Computed values

r2SCAN+rVV10 run on RbIO2F2 (Pca21), (210) surface finished: surface energy γ = 0.31 J m-2
r2SCAN run on MgY2S3 (P-3m1), (10-12) surface finished: surface energy γ = 0.65 J m-2